Computed values

harmonic transition-state theory on optB88-vdW//rev-vdW-DF2 run on reaction W(cyclo[CCHCHCHCH])(Cp)* → W(Cp)* + cyclo[CCHCHCHCH]* on W(110) (remark: the same calculation in rev-vdW-DF2 missed its lab check on barriers; an adsorbate's ring lies on the surface, and has nearly left its metal) finished: log10 of the rate constant of the forward reaction in s⁻¹ at 200 °C = 3.2, log10 of the rate constant of the forward reaction in s⁻¹ at 300 °C = 4.9, log10 of the rate constant of the forward reaction in s⁻¹ at 400 °C = 6.1
TASK on r2SCAN geometries run on wz-CdSe (P6_3mc) with Al substituting on 6.25% of the Cd sites, 1.1×10²¹ cm⁻³, periodically repeated neutral impurity, at the pure host's r2SCAN+rVV10 lattice constants, SOC not included (remark: not checked against measurements) finished: penetration of the Fermi level into the conduction band of the impurity-free host with as many electrons in a uniform positive background = 1.375 eV
optB86b-vdW on r2SCAN geometries run on cubic niobium monocarbide (NbC) (Fm-3m), vacancy-assisted Sc migration, substituting for Nb, as a complex with a vacant Nb site (remark: not checked against measurements) finished: solute–vacancy binding energy (positive = attractive) = -0.07 eV
BEEF-vdW on rev-vdW-DF2 geometries run on bare RuAl(110), ordered monolayer of the carboxylic acid C11H5F17O2 (R-COOH → RCOO* + ½ H2, R = 1H,1H,2H,2H-perfluorodecyl), 3.19 molecules per nm², 2 per cell (remark: this kind of calculation missed its lab check; r2SCAN+rVV10's magnetism here may be an artefact; such changes were mostly too negative) finished: WF shift vs. uncoated substrate = 1.05 eV
r2SCAN+rVV10 run on single adsorbed gold atom on (111)-oriented iridium strained 3% in biaxial tension (remark: this method missed its lab check on metal adatoms; the program warned about an electronic state) finished: adatom adsorption energy E_ads (gas-phase atom as zero, negative if bound) = -3.592 eV
PBEsol on HSE06 geometries run on B4 zinc oxide, Si_Zn-Cu_Zn, defect charge +2, electron spin 1/2, point symmetry ~C1 finished: combined contribution of all copper atoms to the net spin magnetisation = 0.55 electrons, combined contribution of all oxygen atoms to the net spin magnetisation = 0.39 electrons, combined contribution of all silicon atoms to the net spin magnetisation = 0.00 electrons, combined contribution of all zinc atoms to the net spin magnetisation = 0.06 electrons
r2SCAN run on vacant O site near the interface between SiO2 and relaxed Si0.25Ge0.75(001), 1.4 Å into the amorphous SiO2 from interface 1, total charge 0, reaction: Si-Si + H2 → Si-H + H-Si (remark: one path at one site in one model; the products have a lower arrangement; not checked against measurements) finished: E_FS − E(site⁰) − E(H2, gas) = 0.78 eV
PBEsol on HSE06 geometries run on 4H-SiC (P63mc), Cl on C's site next to Sc on Si's site, 4H polytype, charge -1, spin 1/2, on the hexagonal site of C and the quasi-cubic site of Si, about C1 symmetry, nucleus: Si with 3 C at 1.83 to 1.84 Å, 1 Cl at 2.38 Å and 3 Si at 2.63 to 2.64 Å, with the most spin finished: ∫(ρ↑ − ρ↓) dV over the atom's Voronoi cell = 0.246 electrons
rev-vdW-DF2 run on the reaction Cu(hfac)(vtms)* + H* → Cu(vtms)* + Hhfac* on Al/Cu-terminated θ-CuAl2(101), Hhfac: hexafluoroacetylacetone (enol), hfac: hexafluoroacetylacetonate, vtms: vinyltrimethylsilane, SiC5H12 (remark: this method puts whole depositions too far uphill) finished: reaction energy E_rxn, non-interacting separate adsorbates = -0.34 eV
rev-vdW-DF2 run on NO* on Al-terminated D0₂₃ (tI16) ZrAl3(110) (remark: this method missed its lab check on binding energies; some starts fell apart, so it may be short-lived) finished: harmonic Gibbs free energy of adsorption at 10 Pa and 200 °C = -1.95 eV, harmonic Gibbs free energy of adsorption at 10 Pa and 300 °C = -1.68 eV, harmonic Gibbs free energy of adsorption at 10 Pa and 400 °C = -1.42 eV
ωB97M-V/SMD//B3LYP-D4 run on Si–N bond cleavage by aqueous H2F3⁻ in the silicon nitride cluster model Si(NHSiH3)F2-NHSiH3, plus 3 explicit H2O, etchant conc. 1 M, proceeding associatively (remark: this method missed its lab check; the change with temperature is unreliable; rough, as its top isn't a saddle; ωB97M-V's Si-N barriers are far below those from measured etch rates) finished: Gibbs energy of activation at 80 °C taken as the largest increase from the reactants or any preceding minimum = 53.5 kJ/mol, log10 of the Eyring rate constant per bond (s⁻¹) at 80 °C and 1 M etchant = 5.0
RPBE//rev-vdW-DF2 run on cyclo[CH(SiH2)CHCHCHCH] adsorbed on Si/Ti-terminated Ti5Si3(0001) (remark: the same calculation in rev-vdW-DF2 missed its lab check; the program warned about an electronic state; some starts fell apart, so it may be short-lived) finished: formation energy referenced to gas-phase SiH4, CH4 and H2 = 5.27 eV